TaPt6Si4 (space group #187) by optB88-vdW → atomic volume 15.6 Å³ per atom
GdMnCo4 (space group #216) by DFT (PBEsol) (remark: not the ground state) → net magnetization 2.72 μ_B/atom
Fr2NbOF5 (space group #107), -3% uniaxial deformation along [100] by DFT (r2SCAN) → atomic volume 22.8 Å³ per atom
Sn3AsO4F3 (space group #146) by DFT (PBEsol) → elastic constant C33 47.95 GPa, elastic constant C44 14.23 GPa, Poisson's ratio from the Hill-averaged bulk and shear moduli 0.151, longitudinal sound velocity v_l (polycrystalline) 2.429 km/s, transverse sound velocity v_t of the polycrystalline aggregate 1.558 km/s, Debye temperature derived from elastic moduli 194.2 K
HfTi2Ga (space group P4/mmm) by DFT (PBEsol) → average DOS within approximately ±0.2 eV of the Fermi level 0.889 states/eV per atom, G_H 66.64 GPa, E_VRH 169.2 GPa, elastic constant C11 183.3 GPa, elastic constant C12 97.91 GPa, elastic constant C13 90.44 GPa
NaGaSTe (space group #9) by DFT (PBEsol) → static dielectric constant κ 10.5
Tl2ZrCl4IBr (space group Cm) by rSCAN (remark: doubtful: it includes the strain energy of another functional's geometry) → mixing energy relative to Tl2ZrCl4Br2 and Tl2ZrCl4I2 in the C2/m structure 2.555 meV atom⁻¹
MgCd3S2Se2 (space group #160) by r2SCAN+rVV10 → formation energy -0.97 eV per atom